Calculated properties

compound  system  functional  remark  result
low-density a-InGaZnO4 (ρ = 4.75 g/cm³)  Zn atom (bonded to 4 O at 1.86 to 2.08 Å), quenched structure 6, no defects  HSE06 on r2SCAN geometries  such values missed their lab check; a learned potential made the glass  quadrupole coupling C_Q of ⁶⁷Zn -25.3 MHz
amorphous In-Zn oxide (In:Zn = 1:3)  Zn atom (bonded to 4 O; 3.83 Å from the defect) at interstitial H (charge +1; as a hydroxyl; nearest metals Zn at 2.5 Å, Zn at 2.5 Å, Zn at 2.6 Å, Zn at 2.6 Å and Zn at 2.6 Å)  LAK on r2SCAN geometries  such values missed their lab check; a learned potential made the glass; includes a lasting rearrangement of the glass  quadrupole coupling C_Q of ⁶⁷Zn 13.9 MHz
non-crystalline In–Ga–Zn oxide with [In]:[Ga]:[Zn] = 2:1:1  Zn atom (bonded to 5 O; 3.95 Å from the defect) at interstitial H (charge -1; as H on metal; nearest metals Ga at 1.7 Å, Ga at 1.7 Å, Ga at 2.8 Å, Ga at 3.1 Å and Zn at 3.3 Å)  DFT (r2SCAN)  such values missed their lab check; a learned potential made the glass; usually not the lowest form at this charge  quadrupole coupling C_Q of ⁶⁷Zn 20.8 MHz; field-gradient asymmetry η 0.56
non-crystalline In–Ga–Zn oxide with [In]:[Ga]:[Zn] = 1:3:2  Zn atom (bonded to 5 O; 2.85 Å from the defect) at interstitial H (charge -1; as H on metal; nearest metals Zn at 1.8 Å, In at 1.8 Å, Ga at 2.6 Å, Zn at 2.9 Å and Zn at 3.0 Å)  DFT (r2SCAN)  such values missed their lab check; a learned potential made the glass; usually not the lowest form at this charge  quadrupole coupling C_Q of ⁶⁷Zn -20.5 MHz; field-gradient asymmetry η 0.26
non-crystalline In–Ga–Zn oxide with [In]:[Ga]:[Zn] = 4:2:3  Zn atom (bonded to 4 O; 3.95 Å from the defect) at an O vacancy holding two H (charge 0; as two H on metals; the missing O was bonded to 2 In and 2 Ga; nearest metals Ga at 1.7 Å, Ga at 2.2 Å, In at 2.4 Å, In at 2.4 Å and Zn at 3.6 Å)  DFT (r2SCAN)  such values missed their lab check; a learned potential made the glass  quadrupole coupling C_Q of ⁶⁷Zn 25.8 MHz; field-gradient asymmetry η 0.69
non-crystalline In–Ga–Zn oxide with [In]:[Ga]:[Zn] = 1:1:4  Zn atom (bonded to 5 O; 3.07 Å from the defect) at an O vacancy (charge +2; the missing O was bonded to 1 In and 3 Zn; nearest metals Zn at 2.4 Å, Zn at 2.4 Å, Zn at 2.4 Å, In at 2.6 Å and Zn at 3.1 Å)  HSE06 on r2SCAN geometries  such values missed their lab check; a learned potential made the glass; includes a lasting rearrangement of the glass  quadrupole coupling C_Q of ⁶⁷Zn 23.3 MHz
non-crystalline In–Ga–Zn oxide with [In]:[Ga]:[Zn] = 5:1:3  Zn atom (bonded to 5 O at 1.99 to 2.14 Å), quenched structure 3, no defects  r2SCAN with semicore states  such values missed their lab check; a learned potential made the glass  quadrupole coupling C_Q of ⁶⁷Zn 18.1 MHz
non-crystalline In–Ga–Zn oxide with [In]:[Ga]:[Zn] = 1:1:2  Zn atom (bonded to 5 O at 2.01 to 2.18 Å), quenched structure 6, no defects  r2SCAN with semicore states  such values missed their lab check; a learned potential made the glass  quadrupole coupling C_Q of ⁶⁷Zn -10.8 MHz